With DFT-PBE, we obtain for Mo3WNbTa3 in Cmm2 (biaxial ε∥ = -0.5%, (001) plane) a lattice constant a of 3.218 Å, a lattice constant b of 4.609 Å, a lattice constant c of 18.11 Å, a density of 13.69 g/cm³, a mean distance to the nearest neighbour of 2.773 Å and a shortest distance from Nb to its first shell of neighbours of 2.775 Å.
With DFT-PBE, we obtain for GeHf2O6 in C2 (biaxial ε∥ = +1.2%, (100) plane) a lattice constant a of 9.915 Å, a lattice constant b of 6.100 Å, a lattice constant c of 6.471 Å, a density of 4.462 g/cm³, a mean distance to the nearest neighbour of 1.842 Å and a shortest distance from O to its first shell of neighbours of 1.759 Å.
With DFT-PBE, we obtain for V2Fe2Cr2Si5 in Ibam a lattice constant a of 7.349 Å, a lattice constant b of 15.19 Å and a lattice constant c of 4.732 Å.
Calculations on Sc10FeSnGe6 in P-31m with DFT-PBE yield a lattice constant a of 8.295 Å and a lattice constant c of 5.955 Å.
Calculations on NbTi3Hf2N6 in C2/m (biaxial ε∥ = -1%, (001) plane) with DFT-r2SCAN yield a lattice constant a of 15.90 Å, a lattice constant b of 3.069 Å, a lattice constant c of 5.379 Å, a density of 9.084 g/cm³, a mean distance to the nearest neighbour of 2.158 Å and a shortest distance from Hf to its first shell of neighbours of 2.152 Å.
With DFT-r2SCAN, we obtain for VTaN2 in Amm2 a lattice constant a of 2.864 Å, a lattice constant b of 5.532 Å, a lattice constant c of 9.875 Å, a density of 11.04 g/cm³, a mean distance to the nearest neighbour of 2.112 Å and a shortest distance from N to its first shell of neighbours of 2.096 Å.
Calculations on Sc3In2N5 in R-3m with DFT-PBEsol yield a lattice constant a of 3.222 Å, a lattice constant c of 39.18 Å, a density of 6.147 g/cm³ and a mean distance to the nearest neighbour of 2.262 Å.
With rev-vdW-DF2, we obtain for InScAsI in P-6m2 (at 1 GPa) a lattice constant a of 3.962 Å, a lattice constant c of 17.73 Å, a density of 4.984 g/cm³, a mean distance to the nearest neighbour of 2.751 Å, a shortest distance from I to its first shell of neighbours of 3.035 Å and a longest distance from I to its first shell of neighbours of 3.035 Å.